Computed values

We ran GGA-PBE on Cd_Li (site 2 of 2) in lithium tantalum niobium oxide Li₂TaNbO₆ [R3] (1 out of 8) and found that its a-axis lattice constant is 5.264 Å, its lattice constant c is 13.95 Å, its mean distance between the dopant and its 6 nearest neighbours is 2.362 Å and its relative change in mean atomic volume is 2.770 %.
When Sb_Pb in cotunnite (lead chloride) (doped with 25% antimony) is calculated with r2SCAN meta-GGA, the a-axis lattice constant is 7.724 Å, the lattice parameter b is 4.666 Å, the lattice constant c is 9.179 Å, the mean distance between the dopant and its 7 nearest neighbours is 3.062 Å and the relative change in mean atomic volume is 3.608 %.
We ran GGA-PBEsol on Cd_Ga (site 6 of 6) in Ga₆InAs₂Sb₅ [R3m] (doped with 16.7% cadmium) and found that its a-axis lattice constant is 4.252 Å, its lattice constant c is 75.42 Å, its mean distance between the dopant and its 4 nearest neighbours is 2.775 Å and its relative change in mean atomic volume is 1.530 %.
We ran GGA-PBEsol on TaB [Fm-3m] and found that its a-axis lattice constant is 4.561 Å.
When Sb_Cd (site 2 of 4) in ordered CdSe₀.₇₅Te₀.₂₅ [P3m1] (1 out of 16) is calculated with r2SCAN meta-GGA, the a-axis lattice constant is 4.414 Å, the lattice constant c is 14.70 Å, the mean distance between the dopant and its 4 nearest neighbours is 2.992 Å and the relative change in mean atomic volume is 1.778 %.
When B_Si (site 2 of 3) in ordered Sn₀.₁₂₅Si₀.₃₇₅Ge₀.₅ [Cm] (doped with 8.33% boron) is calculated with r2SCAN meta-GGA, the a-axis lattice constant is 13.27 Å, the lattice parameter b is 3.952 Å, the lattice constant c is 6.922 Å, the mean distance between the dopant and its 4 nearest neighbours is 2.158 Å and the relative change in mean atomic volume is -2.621 %.
We ran GGA-PBE on SnZrMg₄Si₂N₈ [P1] and found that its a-axis lattice constant is 5.099 Å, its lattice parameter b is 5.736 Å and its lattice constant c is 6.792 Å.
When Bi substituting for Se (next to 3 Hg and 1 Zn) in HgZn5Se2Te4 [P3m1] (1 in 6) is calculated with GGA-PBEsol, the a-axis lattice constant is 4.244 Å, the lattice constant c is 21.18 Å, the mean distance between the dopant and its 4 nearest neighbours is 2.740 Å and the relative change in mean atomic volume is 1.368 %.